Formula	Symmetry	Theory	Remark	Reciprocal of the direction-averaged inverse hole effective mass [m₀]
B5N2As3	Imm2	HSE06 hybrid DFT	doubtful	0.263